CoNiPd₂Cu (space group I4mm)
functional: r2SCAN
volume: 13 Å³/atom

CoO(OH) (space group Pmn21)
functional: r2SCAN+rVV10
net magnetic moment: 0.0 μB/atom

CoRuF₆ (space group P1̄)
functional: r2SCAN+U+rVV10
shear modulus: 27 GPa
Young's modulus: 68 GPa

Ag₂Nb₂S₅ (space group Pnma)
functional: r2SCAN
density: 5.45 g/cm³
energy above competing phases: 16 meV/atom
cohesive energy: 4.56 eV/atom

Hf₅Fe₂Cu (space group Cm)
functional: r2SCAN
remark: the magnetic order is undecided
largest atomic moment: 2.59 μB
magnetisation: 0.27 T
size of the spin polarisation at Fermi level: 4 %
lead of parallel spins over the best other order: 0.0 meV per magnetic atom

ThFeRu₂B₂ (space group P6̄m2)
functional: r2SCAN
largest atomic moment: 2.95 μB
magnetisation: 0.02 T
size of the spin polarisation at Fermi level: 1 %
lead of parallel spins over the best other order: -8 meV per magnetic atom

strontium orthoborate (space group R3̄c)
functional: r2SCAN+rVV10
bulk modulus: 86 GPa

barium cuprate (space group C2)
functional: HSE06+D3
largest atomic moment: 0.64 μB
magnetisation: 0.00 T

AgCuSb₂Te₂S₂ (space group Cmc2₁)
functional: vdW-DF3-opt2
volume: 25 Å³/atom

KTaS₄ (space group P1)
functional: GW (G0W0@r2SCAN)
calculated band gap: 2.9 eV

Na2Cd12S15 (space group P1)
functional: HSE06
calculated band gap: 1.4 eV

CuNi₂PtO₅ (space group P2/m)
functional: r2SCAN+U
energy above competing phases: 31 meV/atom

MgB₂C₂ (space group Pnnm)
functional: diffusion Monte Carlo on cohesion (with LDA's fixed nodes, against r2SCAN+rVV10)
correction by diffusion Monte Carlo to the cohesive energy: -0.21 eV per atom

TiGeMoO6 (space group P-1)
functional: HSE06
net magnetic moment: 0.0 μB/atom

Li₈TiTc₁₂N₂₄ (space group P2)
functional: r2SCANh
net magnetic moment: 0.0 μB/atom

Ta2RhZn (space group P4/nmm), compare: mixture
functional: BEEF-vdW
formation energy in BEEF-vdW: -0.330 eV per atom
spread of the formation energy over BEEF-vdW's ensemble: 0.020 eV per atom
spread of the energy above the mixture of its competing phases: 38 meV per atom
share of the ensemble in which it lies below the mixture of its competing phases: 63 %

NaCa₆Ni₃O₁₂ (space group C2)
functional: r2SCANh
calculated least direct gap: 1.82 eV
density: 4.22 g/cm³
energy above competing phases: 12 meV/atom

CrTeI (space group R3m)
functional: r2SCAN+rVV10
net magnetic moment: 0.0 μB/atom

CrIr₂Ag (space group Pmma)
functional: r2SCAN
largest atomic moment: 2.83 μB
magnetisation: 0.00 T
size of the spin polarisation at Fermi level: 0.00 %
lead of parallel spins over the best other order: -136 meV per magnetic atom

ruthenium(IV) oxide (space group P2₁/m)
functional: r2SCAN
formation energy: -1.0 eV/atom
experiment: RuO2 (P42/mnm): formation enthalpy -72 kcal/mol (298 K)

CsTe₃I (space group P2/c)
functional: r2SCAN
volume: 48 Å³/atom

BiFe₂SbO₆ (space group Cmc2₁)
functional: r2SCAN+U
shear modulus: 42 GPa
Young's modulus: 104 GPa

Na₂NiSiO₄ (space group P2/m)
functional: r2SCAN
volume: 10 Å³/atom

ScZr₃Fe₂Ru₂Sn₄ (space group Pm)
functional: r2SCAN
volume: 19 Å³/atom

ZrReSi (space group Pnma), (001) surface plane
functional: r2SCAN
work function: 3.9 eV

FeInTeO₆ (space group P4̄2₁m)
functional: r2SCAN
largest altermagnetic splitting: 0.54 eV
mean altermagnetic splitting: 0.105 eV
lead of the best altermagnetic order over the best other: 0.0 meV per magnetic atom

AuZn₂In (space group Pmmn)
functional: HSE06
calculated band gap: 0.0 eV

CuAl2-type dichromium boride, (001) surface plane, spin-unpolarized
functional: r2SCAN
surface energy: 3.9 J/m2

YMgIr₂CuZn (space group Cm)
functional: r2SCAN
net magnetic moment: 0.0 μB/atom

W₄Ge₃ (space group P4/nmm)
functional: r2SCAN
formation energy: 0.1 eV/atom

CdZnSnBiSbTe (space group P3m1)
functional: r2SCAN+rVV10
volume: 33 Å³/atom

CuFe3O6 (space group Ia-3)
functional: r2SCAN+U
bulk modulus: 196 GPa